r-boron nitride, 2D sheet, 3L | HSE06@PBE (remark: doubtful) | electron affinity: 0.8 eV [observed: BN (cubic, F-43m): electron affinity = -0.3 eV]
gallium monoselenide (GaSe) (#187), 2D sheet, 1 layer thick | PBEsol+D3(BJ) | electron affinity: 4.0 eV [observed: GaSe (phase not stated): electron affinity = 3.35 eV]